Calculated properties

Compound	Space group	System	Method	Remark	Vibrational energy ħω of B in the fixed host (lowest of three modes) [meV]	Vibrational energy ħω of B in the fixed host (middle of three modes) [meV]	Vibrational energy ħω of B in the fixed host (highest of three modes) [meV]
O2 Ru1	P42/mnm	B in an interstitial position, ground-state configuration, B adjacent to 4 O	r²SCAN	run without spin, though r2SCAN would give the crystal moments	92	103	103